Simulation summary

monoclinic YMn₅Al₇ in Cm; r2SCAN meta-GGA; normalized volume derivative of the magnetic moment, (V/M)(dM/dV): 1.27; bulk modulus B: 87.4 GPa